Computed values

r²SCAN on HSE06 geometries gives the V_Si-Hᵢ complex in low quartz (SiO₂) (charge +1, spin 1, about C1 symmetry, nucleus: O with 2 Si at 1.69 to 1.70 Å, part of the defect, 2.87 Å from the atom with the most spin) (remark: in a test radical the isotropic part was over 25% off the all-electron value) a ¹⁷O A_iso of 1.09 MHz and an anisotropic part b of the ¹⁷O hyperfine interaction (A∥ = a_iso + 2b) of -0.22 MHz. hybrid DFT (HSE06) predicts that a C_O center in orthorhombic HfO₂ [Pca2₁, no. 29] (charge +1, spin 1/2, on the O site with 4 Hf at a mean 2.18 Å, about C1 symmetry, nucleus: O with 3 Hf at 2.04 to 2.15 Å, 2.72 Å from the atom with the most spin) (remark: the electron may be partly the host's own) has a ¹⁷O A_iso of -10.3 MHz, an anisotropic part b of the ¹⁷O hyperfine interaction (A∥ = a_iso + 2b) of -5.25 MHz, a ¹⁷O quadrupole coupling constant of 1.68 MHz, a quadrupolar asymmetry parameter η_Q of 0.28, a site spin magnetisation (Voronoi-cell integration) of 0.035 electrons and an atomic s spin population ρ_s (PAW sphere) of 0.001 electrons.